We ran r2SCAN+D3(BJ) on Al2SnSi3O11 in P1 (remark: doubtful) and found that its reciprocal of the direction-averaged inverse hole effective mass is 3.776 m_0.

We ran r2SCAN on GaAl2N3 in Imm2 (remark: doubtful) and found that its reciprocal of the direction-averaged inverse hole effective mass is 0.605 m_0.

When FrMnBi in P4/nmm is calculated with PBEsol, the reciprocal of the direction-averaged inverse hole effective mass is 0.727 m_0, the shear modulus (VRH average) is 10.36 GPa, the Young's modulus E in the Hill approximation is 24.96 GPa, the maximum site-projected spin moment is 3.898 μ_B and the orbital part of the moment on the most strongly magnetic element is 0.103 μ_B.

When In2Al3As3Sb2 in Imm2 (+1.5% biaxial strain parallel to (001)) is calculated with AM05, the reciprocal of the direction-averaged inverse hole effective mass is 0.116 m_0.

We ran optB88-vdW on LiCdCl3 in C2/m (remark: doubtful) and found that its reciprocal of the direction-averaged inverse hole effective mass is 1.447 m_0.

We ran MS2 on a nanosheet of ZnI2 (zinc diiodide) and found that its reciprocal of the direction-averaged inverse hole effective mass is 0.479 m_0.

We ran BLYP on Bi2InS4I in C2/m and found that its reciprocal of the direction-averaged inverse hole effective mass is 0.719 m_0.

When MgMoN2 in P63/mmc (+1% uniaxial strain along [11-20], other dimensions held) is calculated with r2SCAN, the reciprocal of the direction-averaged inverse hole effective mass is 0.413 m_0, the energy relative to the unstrained structure is 1.579 meV atom⁻¹ and the axial stress under uniaxial loading (tensile positive) is 5.575 GPa.

We ran MN15-L on SrPbHf2O6 in Imm2 and found that its reciprocal of the direction-averaged inverse hole effective mass is 1.609 m_0.

We ran r2SCAN on Sc2In2AlN5 in R-3m (R-3m-ordered, unlike-pair fraction 25%) and found that its reciprocal of the direction-averaged inverse hole effective mass is 0.755 m_0 and its energy relative to the R-3m ordering with 0% unlike pairs is 11.02 meV atom⁻¹.

When CH7P7O4 in Pc (at a pressure of 1.5 GPa) is calculated with HSEsol (remark: doubtful), the reciprocal of the direction-averaged inverse hole effective mass is 1.230 m_0.

When C10H8N2 in P21/c (at 4.5 GPa) is calculated with PBEsol+D3(BJ), the reciprocal of the direction-averaged inverse hole effective mass is 2.344 m_0.

When Ga3B5N7P in P3m1 is calculated with LAK, the reciprocal of the direction-averaged inverse hole effective mass is 0.345 m_0.

When B4SbAsP2 in Pm (shear strain of +4.5% between the [010] and [001] directions) is calculated with r2SCAN, the reciprocal of the direction-averaged inverse hole effective mass is 0.314 m_0, the energy relative to the unstrained structure is 9.482 meV atom⁻¹ and the shear stress component is 4.949 GPa.

We ran LDA on CsNa2As in Fm-3m and found that its reciprocal of the direction-averaged inverse hole effective mass is 0.192 m_0, its shear modulus (VRH average) is 7.44 GPa, its Young's modulus E in the Hill approximation is 20.24 GPa, its C11 is 48.69 GPa and its C12 is 11.62 GPa.

We ran TASK on BSb (boron antimonide) in P42/mnm (shear strain of +1.2% between the [110] and [001] directions) and found that its reciprocal of the direction-averaged inverse hole effective mass is 0.236 m_0.